* MoRh2Pt4 (space group C2/m, No. 12): r2SCAN small-sphere absorption in water over the 400–700 nm range 7.2 μm²/μm³, small-sphere absorption in water over the 700–1350 nm range 2.0 μm²/μm³
* MnFeGa (space group I4mm, No. 107): r2SCAN small-sphere absorption in water over the 400–700 nm range 18 μm²/μm³, small-sphere absorption in water over the 700–1350 nm range 7.5 μm²/μm³
* Y2W2Ge2C (space group C2/m): r2SCAN small-sphere absorption in water over the 400–700 nm range 13 μm²/μm³, small-sphere absorption in water over the 700–1350 nm range 5.4 μm²/μm³
* SrMg2 (space group Imma): r2SCAN small-sphere absorption in water over the 400–700 nm range 33 μm²/μm³, small-sphere absorption in water over the 700–1350 nm range 4.0 μm²/μm³
* PdCuIn4 (space group I422): r2SCAN small-sphere absorption in water over the 400–700 nm range 12 μm²/μm³, small-sphere absorption in water over the 700–1350 nm range 2.7 μm²/μm³
* ScZr3Rh12 (space group P4/mmm, No. 123): r2SCAN small-sphere absorption in water over the 400–700 nm range 13 μm²/μm³, small-sphere absorption in water over the 700–1350 nm range 2.9 μm²/μm³
* Zn3Ga7 (space group C2/m, No. 12): r2SCAN small-sphere absorption in water over the 400–700 nm range 2.1 μm²/μm³, small-sphere absorption in water over the 700–1350 nm range 0.62 μm²/μm³
* Ba4SrNb3O12 (space group Im-3m): r2SCAN small-sphere absorption in water over the 400–700 nm range 0.36 μm²/μm³, small-sphere absorption in water over the 700–1350 nm range 3.0 μm²/μm³
* Y4NiAl12 (space group Im-3m): r2SCAN small-sphere absorption in water over the 400–700 nm range 11 μm²/μm³, small-sphere absorption in water over the 700–1350 nm range 4.6 μm²/μm³
* Ru2CrSb (space group Fm-3m, No. 225): r2SCAN small-sphere absorption in water over the 400–700 nm range 9.1 μm²/μm³, small-sphere absorption in water over the 700–1350 nm range 3.3 μm²/μm³
* La5RuIn2 (space group Pbam, No. 55): r2SCAN small-sphere absorption in water over the 400–700 nm range 17 μm²/μm³, small-sphere absorption in water over the 700–1350 nm range 5.8 μm²/μm³
* Ta4CoB (space group P4/mcc): r2SCAN small-sphere absorption in water over the 400–700 nm range 11 μm²/μm³, small-sphere absorption in water over the 700–1350 nm range 3.8 μm²/μm³